Task: estimate the r2SCAN meta-GGA result for an In atom (neighbours O at 2.04, 2.05, 2.17, 2.35 and 2.52 Å; nearest metal Zn at 3.05 Å; 2.82 Å from the defect) at an O vacancy (charge +1; the missing O was bonded to 3 In and 1 Ga; nearest metals Ga at 2.2 Å, In at 2.3 Å, In at 2.4 Å, In at 2.8 Å and In at 3.0 Å) in amorphous InGaZnO4 of low density (5.53 g/cm³) (remark: a learned potential made the glass; this form is never the stable one in HSE06).
Answer: s-projected atomic spin population (PAW sphere) 0.001 electrons, l = 1 projected spin population in the atom's PAW augmentation sphere 0.008 electrons and n_d↑ − n_d↓ in the atom's PAW sphere 0.008 electrons